First-principles data

compound; method; remark; result
W_Se point defect in suspended monolayer 2H-WSe2; HSE; not checked against measurements; "formation energy when neutral (from bcc W and solid Se) 6.44 eV; neutral-state formation energy at the W-rich chemical potential limit 5.47 eV; neutral-state formation energy at the Se-rich chemical potential limit 8.38 eV"
Nb-doped 2H-MoS2 monolayer (free-standing) with Nb replacing Mo and a neighbouring adsorbed H atom; rev-vdW-DF2; "the same atoms are lower as another defect; a lower bound, as the guest's own compounds aren't counted; not checked against measurements"; "formation energy of the neutral defect in the Mo-rich limit, with Nb and H chemical potentials taken from bcc Nb and gaseous H2 -0.09 eV; formation energy of the neutral defect in the S-rich limit, with Nb and H chemical potentials taken from bcc Nb and gaseous H2 -2.77 eV"
substitutional point defect Br_N in an unsupported h-BN monolayer; rev-vdW-DF2; "a lower bound, as the guest's own compounds aren't counted; not checked against measurements"; "formation enthalpy of the neutral defect in the B-rich limit, with the Br chemical potential set by solid Br 2.70 eV; formation enthalpy of the neutral defect in the N-rich limit, with the Br chemical potential set by solid Br 5.25 eV"
B_S point defect in suspended monolayer 2H-WS2; r²SCAN+rVV10; not checked against measurements; formation energy when neutral (from α-B and α-S) 4.22 eV